Calculated properties

monoclinic Pt₄Pd₃Au₅ intermetallic (space group Cm) / PBEsol / bulk modulus B 219 GPa
cubic Sr₂Pd intermetallic (space group Fm-3m) / rev-vdW-DF2 / bulk modulus B 30 GPa
L12 LaPb₃ (space group Pm-3m) / r2SCAN / bulk modulus B 52 GPa
tetragonal PdAuAgIn intermetallic (space group P4₂/mmc) / SevenNet-0 (machine-learned potential) / bulk modulus B 114 GPa
TaNbAg3 (space group Cmcm) / PBEsol / bulk modulus B 160 GPa
tetragonal scandium titanium oxide ScTiO (space group P4/nmm) / PBEsol / bulk modulus B 158 GPa
hexagonal potassium strontium antimonide KSrSb (space group P6₃/mmc) / PET-OMAD-S (machine-learned potential) / bulk modulus B 26 GPa
trigonal barium strontium sulfide Ba₂SrS₃ (space group P-3m1) / r2SCAN / bulk modulus B 47 GPa
tetragonal W₅MoAl₂ intermetallic (space group P-4m2) / PET-OMAD-S (machine-learned potential) / bulk modulus B 244 GPa
cubic Al₂COSc₆ (space group Fm-3m) / HSEsol / bulk modulus B 113 GPa
SrCuSn (space group P4/nmm) / HSE06 / bulk modulus B 43 GPa
cubic tin lead telluride SnPb₃Te₄ (space group Pm-3m) / PBEsol / bulk modulus B 46 GPa
hexagonal CPbV₂ (space group P6₃/mmc) / PBEsol / bulk modulus B 140 GPa
In3GaSb4 (space group R3m) / PBEsol / bulk modulus B 44 GPa
monoclinic CaSeSnSr₂Te₃ (space group Pm) / PBEsol / bulk modulus B 40 GPa
rhombohedral CdHg₄S₂Se₃ (space group R3m) / PET-OMAD-S (machine-learned potential) / bulk modulus B 53 GPa
orthorhombic BO₂SY (space group Cmc2₁) / PBEsol / bulk modulus B 66 GPa
HfMoInN (space group P-3m1) / PBEsol / bulk modulus B 167 GPa
hexagonal yttrium rhodium aluminum germanide Y₃RhAl₃Ge₂ (space group P-62m) / PBEsol / bulk modulus B 102 GPa
cubic YCo₂Sn intermetallic (space group Fm-3m) / PBEsol / bulk modulus B 136 GPa
trigonal As₅Ga₆Sb (space group P3m1) / PBEsol / bulk modulus B 64 GPa
Zr2VTiSi4 (space group Pm) / PBEsol / bulk modulus B 157 GPa
monoclinic Al₄InP₂Sb₃ (space group Cm) / PET-OMat-S (machine-learned potential) / bulk modulus B 55 GPa
Cd2Hg2S3Te (space group Pc) / PET-OMat-S (machine-learned potential) / bulk modulus B 45 GPa
tetragonal NbMnGa intermetallic (space group I4mm) / PBEsol / bulk modulus B 181 GPa
W4Si3Ge5 (space group Imm2) / PBEsol / bulk modulus B 206 GPa
Ti2VSn (space group Ama2) / MACE-MPA-0 (machine-learned potential) / bulk modulus B 115 GPa
tetragonal NbNi₂Ga intermetallic (space group P4/mmm) / PBEsol / bulk modulus B 197 GPa
cubic Ca₄Ni intermetallic (space group Pm-3m) / PET-OMat-S (machine-learned potential) / bulk modulus B 24 GPa
CoAg7 (space group Fmmm) / EAM (force field) / bulk modulus B 113 GPa
orthorhombic rubidium pentafluoroantimonate (Rb₂SbF₅) (space group Cmcm) / PET-MAD-S 1.6 (machine-learned potential) / bulk modulus B 25 GPa
CuRh2Pt (space group I-4m2) / PBEsol / bulk modulus B 262 GPa